Simulation summary

CsCdAs (P63/mmc)
functional: r²SCAN+rVV10
K0: 30 GPa

Hf31C16N16 (R3m)
functional: DFT (r2SCAN)
K0: 255 GPa

Lu3NbOs4 (Im-3m)
functional: r²SCAN+rVV10
K0: 198 GPa

NbAl5 (P-62c)
functional: DFT (r2SCAN)
K0: 117 GPa